Calculated properties

Task: estimate the r2SCAN molecular dynamics result for the recoil ejection of SiH from the surface of Si(110) with one chemisorbed hydrogen atom on every atop site (kick 50° from the outward normal at a random open azimuth to the group SiH as a whole, which has 3 Si-Si bonds to the surface and whose Si lies 1.22 Å below the highest atom, 1.25 nm² cell at 0 K) (remark: this method missed its lab check on differences between elements' cohesive energies; it probably has to squeeze past another atom).
Answer: threshold recoil energy 12.1 eV and recoil threshold energy normalised by the frozen-atom removal energy 1.66